DFT results

Compound	Symmetry	Case	Method	Remark	900 K Seebeck coefficient when doped to 1e+18 carriers per cubic centimeter [uV/K]	900 K Seebeck coefficient when doped to 1e+19 carriers per cubic centimeter [uV/K]	900 K Seebeck coefficient when doped to 1e+20 carriers per cubic centimeter [uV/K]	900 K Seebeck coefficient when doped to 1e+21 carriers per cubic centimeter [uV/K]
C3H5LiO2 (lithium propionate)	P2_1/c	hole-type charge carriers	r²SCAN+SOC	The holes are so heavy that they may hop rather than move in bands, which the calculation assumes	913	715	516	318
K2MoO4 (potassium molybdate)	C2/m	hole-type charge carriers	r²SCAN+SOC	-	804	606	408	216